Simulation summary

We ran r2SCAN+U+rVV10 shifted to the HSE06 gap on NaAg2CrBr6 in R3 and found that its no(589 nm) is 2.28 and its index of refraction along c at a wavelength of 589 nm is 2.25.
When In₂AgNi₂ in P4/mbm, no. 127 is calculated with r²SCAN, the unscreened intraband plasma energy is 5.08 eV, the lowest unscreened intraband plasma energy over electric-field directions is 4.60 eV, the energy of the lowest plasmon mode is 11.46 eV, the solar absorptance of an opaque sample is 43 %, the VLT (10 nm film) is 23 % and the spectral width of the hyperbolic regime is 0.00 eV.
When NpLaSr₂P₄ in P2/m, no. 10 is calculated with r2SCAN+rVV10, the EFG tensor eigenvalue Vzz for La is 5.22 ×10²¹ V/m², the EFG asymmetry parameter η at the La site is 0.73, the unsigned quadrupole coupling constant (QCC) of La is 26.0 MHz and the highest nuclear quadrupole resonance frequency of lanthanum is 5.26 MHz.
When C₂₀H₁₄ClNO₄ in P-1, no. 2 is calculated with r2SCAN+rVV10, the electron effective mass along a direction 10° from [100] is 9.6 m₀ and the effective mass of electrons (10° from the normal to the a–c plane) is 22 m₀.